DFT results

compound  space group  case  functional  computed photon energy of the first bright exciton (counted from G0W0's gap) [eV]
Li24(PO3)(PO4)7  Cm  gap: G0W0  the Bethe-Salpeter equation (on r²SCAN's bands, from G0W0's gap)  6.33